the tetragonal MnPd(001)/orthorhombic CaZrO3(010) interface was studied in r²SCAN+rVV10 (remark: this method failed a lab check: work of separation), where its interfacial work of separation equals 1.65 J m⁻².